Q: What does DFT-r2SCAN give for an Sn atom inserted into amorphous MoN (relaxed from the largest voids, mean over sites) (remark: this method missed its lab check; a learned potential made the glass; other atoms move most in some hops; some hops don't start from their lowest state; single hops understate the barrier to diffusion)?
A: The barrier of the easiest single hop is 1.89 eV and the solution energy at the easiest hop's saddle (against bulk Sn) is 3.40 eV.

Q: What does PBEsol on HSE06 geometries give for the N(O)–Cu(i) complex in alpha-aluminum oxide [R-3c, rhombohedral] (charge +1, spin 1/2, about C1 symmetry, nucleus: O with 4 Al at 1.92 to 2.09 Å and 1 Cu at 2.04 Å, 2.04 Å from the atom with the most spin, mean of 2 alike)?
A: The isotropic ¹⁷O hyperfine coupling a is -14.9 MHz, the axial ¹⁷O hyperfine coupling b (A∥ = a + 2b) is -6.98 MHz, the quadrupole coupling eQVzz/h of ¹⁷O is 1.71 MHz and the net spin on the atom (in its Voronoi cell) is 0.036 electrons.

Q: What does DFT-HSE06 give for a Si dangling bond (backed by three Si, a model of the Pb1 centre) with As in place of the Si near the interface of Si4O5N2 on Si(001) (1.1 Å into the Si from interface 2) (remark: one site in one model)?
A: The net spin moment (charge state 0) is 0.00 μB, the length of the As atom's shortest bond, to Si (charge state 0) is 2.344 Å and the intrinsic atomic orbital (IAO) charge of the As atom (charge state 0) is -0.19 e.

Q: What does DD-PBE0 on HSE06 geometries give for the N(O)–Y(Zr) complex in HZO (HfZrO4) [Pc, monoclinic] (polar orthorhombic phase, Hf and Zr in alternate (001) planes, charge +1, spin 1/2, on the O site with 2 Hf and 1 Zr at a mean 2.11 Å, about C1 symmetry)?
A: The net spin on all the Hf atoms is 0.01 electrons, the net spin on all the N atoms is 0.66 electrons, the net spin on all the O atoms is 0.30 electrons, the net spin on all the Y atoms is 0.02 electrons and the net spin on all the Zr atoms is 0.01 electrons.

Task: estimate the DFT-r2SCAN result for an added V atom in a-TiB2 (relaxed from the largest voids, mean over sites) (remark: a learned potential made the glass).
Answer: Bader charge of V (at rest) 0.98 e, Bader volume of V (at rest) 10.1 Å³, magnetic moment of V (at rest) 0.2 μB and distance from V to its nearest atom (at rest) 2.08 Å

Q: What does r²SCAN+rVV10//rev-vdW-DF2 give for the reaction CH3OH* → CH3* + OH* on Ru(10-15) precovered with 1.8 acac per nm² (1.69 nm² cell, acac: acetylacetonate) (remark: not checked against measurements)?
A: The reaction energy (each species adsorbed separately) is -1.13 eV.

Task: estimate the DFT-r2SCAN result for the Mn(Ga)–S(N) complex in alpha-gallium(III) nitride (charge +1, Cs symmetry, local vibrational mode: the 3rd highest of 3, in a phonon gap).
Answer: share of the mode's kinetic energy (on the defect's S) 0.67, share of the mode's kinetic energy (on a Mn 2.31 Å from the defect's S) 0.11, share of the mode's kinetic energy (on a Ga 2.25 Å from the defect's S) 0.10 and angle of the motion from the c axis (for the defect's S) 23 degrees

Task: estimate the HSE06 (partly with r²SCAN force constants) + T-matrix and Boltzmann transport result for B on Ga's site in alpha-Ga2O3 [R-3c] (charge +4, B relaxed off the site, no free-carrier scattering, averaged over directions) (remark: the same calculation in r2SCAN missed its lab check on dopants that give free carriers; the defect's scattering is probably a little low; rough, as an atom is too loosely held to be harmonic).
Answer: lattice thermal conductivity at 300 K (1e17 defects/cm³) 14.7 W/(m K), lattice thermal conductivity at 300 K (1e18 defects/cm³) 14.5 W/(m K), lattice thermal conductivity at 300 K (1e19 defects/cm³) 13.2 W/(m K), lattice thermal conductivity at 300 K (1e20 defects/cm³) 8.47 W/(m K) and lattice thermal conductivity at 300 K (1e21 defects/cm³) 3.22 W/(m K)

Task: estimate the r²SCAN+rVV10 result for the band of the Si-H stretch of SiH bonded to three Si (one mode per cell) at the reacting site before the step Si-H* + B2H6 → Si-B2H5* + H2 on H-terminated Si(100)-(2×1) (one H per dimer atom) (1.2 nm² cell).
Answer: harmonic wavenumber 2156 cm-1, anharmonic wavenumber (Morse estimate) 2075 cm-1 and harmonic wavenumber with D in place of H 1551 cm-1

Task: estimate the RPBE at r²SCAN's lattice result for Sr on Hf's site next to interstitial H in HfO2 [Pca21] (charge -1, C1 symmetry, local vibrational mode: the highest of 3, mainly a stretch of O-H) (remark: the structure may be metastable in r2SCAN).
Answer: harmonic wavenumber 3486 cm-1

Task: estimate the r²SCAN+rVV10 result for layered hexagonal (held flat) AlN with Sr on 8.33% of the cation sites and Ge on 8.33% of the cation sites (stress-free, one quasi-random Al40Sr4Ge4N48 cell).
Answer: volume per cation site 21.14 Å³ and c/a ratio 1.271

Q: What does r²SCAN with HSE06 band edges give for the Cu(Ga) defect in cubic Ga7AlAs8 [F-43m, cubic] (an ordered alloy, on the 4a site with 4 As neighbours at a mean 2.46 Å) (remark: spin-orbit coupling matters here, and is left out; less sure for a partly filled d or f shell; may be too deep; only probably shallow; this method missed its lab check)?
A: The transition level above valence band (0/-1) is 0.14 eV and the transition level below conduction band (0/-1) is 1.34 eV.

Task: estimate the r²SCAN+rVV10 result for a free-standing (001) film of 3 cation layers cut from polar orthorhombic (Pca21) ZrO2 (polar axis c, bare) (remark: not checked against measurements; it may have no barrier to the lower form; only metastable).
Answer: effective coordination number in cation layer 1 (counted from the polarization's positive face) 4.7, effective coordination number in cation layer 2 (counted from the polarization's positive face) 6.2 and effective coordination number in cation layer 3 (counted from the polarization's positive face) 5.0

Task: estimate the transition-state theory on HSE06-D3(BJ)//r²SCAN+rVV10 result for the etch step (*NH)2(*O)SiF + HF(g) + NH3(g) → (*NH)(*O)SiF2···*NH2 + NH3(g) (HF adding across the Si-N back bond, with NH3 as the proton's relay; NH in place of two of the site's O neighbours) on α-cristobalite SiO2(101) with 4.9 single Si-OH groups per nm² (1.63 nm² cell) (remark: r2SCAN+rVV10 missed its lab check on barriers; a higher saddle may lie on the way; the products lie above the transition state; the saddle covers only a later part of the step).
Answer: log10 of the rate constant of crossing the barrier in s⁻¹ (from the adsorbed state, 25 °C) 2.2, log10 of the rate constant of crossing the barrier in s⁻¹ (from the adsorbed state, 250 °C) 6.7 and log10 of the rate constant of crossing the barrier in s⁻¹ (from the adsorbed state, 600 °C) 9.1

Q: What does DFT-PBEsol give for a random distribution of interstitial oxygen in orthorhombic zirconium disilicide (ZrSi2) [Cmcm, orthorhombic] (5.9 per 100 lattice sites)?
A: The density is 4.88 g/cm³ and the volume change from the perfect crystal with as many sites (uncertain by 0.5 points or more) is 4.5 %.

Q: What does PBEsol on HSE06 geometries give for B on N's site next to B on N's site in h-BN [P63/mmc] (at the measured lattice, charge -1, spin 1/2, about Cs symmetry)?
A: The net spin on all the B atoms is 0.86 electrons and the net spin on all the N atoms is 0.14 electrons.

Q: What does r²SCAN molecular dynamics give for one impact of a neutral 50 eV Ar atom on free sheet of graphene (incident along the normal, on a line that passes 1.10 Å from C at the top and 1.11 Å from C at the top, slab at 0 K, depths below the host's highest atom, negative above it) (remark: one trajectory, not a mean)?
A: The kinetic energy of the slab (at 396.9 fs) is 14.46 eV.

Q: What does LAK on r²SCAN geometries give for an In atom (bonded to 6 O; 3.06 Å from the defect) at interstitial H (charge -1; as a hydroxyl; nearest metals Zn at 2.4 Å, Zn at 2.5 Å, In at 2.9 Å, Zn at 3.0 Å and In at 3.1 Å) in amorphous In-Zn-O with In:Zn = 1:2 (remark: such values missed their lab check, which had only other elements; a learned potential made the glass; it may ionize in a larger cell; metals trap two of the electrons, and in HSE06 such forms are almost never as stable as charge +1; includes a lasting rearrangement of the glass)?
A: The quadrupole coupling C_Q of ¹¹⁵In is 143 MHz.

Q: What does HSE06 ΔSCF on r²SCAN geometries give for an In atom (with a share of the trapped electrons; neighbours O at 2.14, 2.20, 2.23 and 2.23 Å; nearest metal Zn at 2.58 Å; 1.97 Å from the defect) at an O vacancy with one H 3.0 Å away (charge -1; as H on metal; the missing O was bonded to 1 In, 1 Ga and 1 Zn; the metals nearest to the vacant site are Zn at 1.6 Å, In at 2.0 Å, Ga at 2.5 Å, Zn at 3.1 Å and Zn at 3.5 Å) in amorphous InGaZnO4 (cooled at 270 K/ps) (remark: not checked against measurements; a learned potential made the glass; it may ionize in a larger cell; metals trap two of the electrons, and in HSE06 such forms are almost never as stable as charge +1; includes a lasting rearrangement of the glass; without the cell's charged background, about 0.2 eV higher per unit of positive charge)?
A: The core-level In 3d binding-energy shift (relative to its element's mean in the defect-free film) is -0.83 eV.

Q: What does r²SCAN with a full core hole give for the O atom (of those within 4 Å) whose 1s level changes most at an O vacancy (charge 0) in amorphous In-Ga-O with In:Ga = 2:1 (remark: such values missed their lab check; a learned potential made the glass; some sites may ionize in a larger cell; some sites aren't minima in HSE06; some sites include a lasting rearrangement of the glass)?
A: The onset of the O K-edge absorption (where the cross-section reaches 0.25 Mb, with 1 eV broadening, calibrated to ZnO's measured peak, mean over 29 sites) is 531.61 eV, the onset of the O K-edge absorption (where the cross-section reaches 0.25 Mb, with 1 eV broadening, calibrated to ZnO's measured peak, lowest of 29 sites) is 530.94 eV, the onset of the O K-edge absorption (where the cross-section reaches 0.25 Mb, with 1 eV broadening, calibrated to ZnO's measured peak, highest of 29 sites) is 532.77 eV, the scatter (1σ) of the onset of the O K-edge absorption (over 29 sites) is 0.46 eV, the onset of the O K-edge absorption (where the cross-section reaches 0.25 Mb, with 1 eV broadening, calibrated to ZnO's measured peak, mean over the 4 sites where it's bonded to 2 In and 1 Ga) is 531.25 eV and the onset of the O K-edge absorption (where the cross-section reaches 0.25 Mb, with 1 eV broadening, calibrated to ZnO's measured peak, mean over the 6 sites where it's bonded to 2 In and 2 Ga) is 531.89 eV.

Task: estimate the HSE06 on r²SCAN geometries result for an O atom (bonded to 1 In and 2 Ga; 3.62 Å from the defect) at an O vacancy (charge +2; the missing O was bonded to 2 Ga; nearest metals Ga at 2.7 Å, Ga at 2.7 Å, Ga at 2.9 Å, Ga at 2.9 Å and Ga at 3.4 Å) in amorphous In-Ga-O with In:Ga = 1:5 (remark: such values missed their lab check; a learned potential made the glass; includes a lasting rearrangement of the glass).
Answer: quadrupole coupling C_Q of ¹⁷O 6.27 MHz

Task: estimate the harmonic transition-state theory on RPBE//rev-vdW-DF2 result for the reaction CH3OH* + F* → CH3O* + HF* on Ir(211) precovered with 12.8 F per nm² (1.09 nm² cell) (remark: the layer rearranges into a higher form than its reference, and a lower one may exist; an adsorbed state may be short-lived).
Answer: log10 of the backward rate constant in s⁻¹ (300 °C, per site at unit coverages) 13.1

Task: estimate the DFT-r2SCAN result for the Ru(Ba) defect in rhombohedral BTO (remark: the spin is unsure).
Answer: unpaired electrons (charge +4) 0.0, unpaired electrons (charge +2) 2, unpaired electrons (charge +1) 1, unpaired electrons (charge 0) 0.0, unpaired electrons (charge -1) 1 and unpaired electrons (charge -2) 0.0

Task: estimate the optB88-vdW//rev-vdW-DF2 result for cyclo[CH2CHCHCHCHCHCHCH] on the Al/Cu-terminated η2-CuAl(001) surface (b < c < a setting) (remark: the same calculation in rev-vdW-DF2 missed its lab check).
Answer: formation energy (against CH4(g) and H2(g)) 7.76 eV